In4Te2SeS in R3m, +2.25% biaxial strain in the (0001) plane, other dimensions held; HSE06+D3; average distance from each atom to its closest neighbor: 2.732 angstrom; shortest bond length from In to its first coordination sphere: 2.614 angstrom; d_max from In to its first coordination shell: 2.823 angstrom
Sn2Ge3SSe4 in #160; MACE-MPA-0 (machine-learned potential); E_f: -0.29 eV atom⁻¹
HfCSi2O8 in P3; MACE-MPA-0 (machine-learned potential); wavenumber of the lowest-lying optical phonon at the Brillouin zone centre (negative if imaginary): -120.0 1/cm
Cr8Pt in I4/mmm; r²SCAN+rVV10 (remark: doubtful: the reference from which the result counts may be unsound); E_f: 0.27 eV atom⁻¹
AlGa3Te3Se in #8; r²SCAN+D3(BJ); computed band-gap energy: 0.95 eV
8H-ZnS in P63mc, +2.4% biaxial strain in the (11-20) plane; Stillinger-Weber (force field); strain-induced change in total energy: 6.707 meV per atom; average of the two in-plane principal stresses (tension taken as positive): 2.276 GPa
FeCuSe3 in #148; rev-vdW-DF2; computed band-gap energy: 0.00 eV
Cu2HgSnTe4 in I-42m, +1.2% uniaxial strain along [001]; PBEsol; strain-induced change in total energy: 0.428 meV per atom; uniaxial stress σ (positive in tension): 0.410 GPa
CSe2 (carbon diselenide) in #64; rev-vdW-DF2; strong-absorption onset (α = 10 μm⁻¹): 2.181 eV; 589 nm reflectivity: 34.63 %; refractive index n (λ = 589 nm): 3.847; optical constant k at λ = 589 nm: 0.215; refractive index n (λ = 193 nm): 1.502; optical constant k at λ = 193 nm: 0.320
Hg2MgSTe2 in I-4m2; optPBE-vdW; polycrystalline shear modulus in the Voigt-Reuss-Hill approximation: 10.74 GPa; Hill-averaged Young's modulus: 29.41 GPa; C11: 58.67 GPa; C12: 22.32 GPa; C13: 32.66 GPa; C33: 44.39 GPa
Ti4PtGa in I422, +1.6% biaxial strain in the (110) plane; PBEsol; density of states N(E) averaged over approximately EF ± 0.2 eV: 1.280 states/eV per atom; strain-induced change in total energy: 2.509 meV per atom; average of the two in-plane principal stresses (tension taken as positive): 1.612 GPa
Cr5Fe3 in #65; rVV10 (remark: doubtful: it includes the strain energy of another functional's geometry); E_f: 0.10 eV atom⁻¹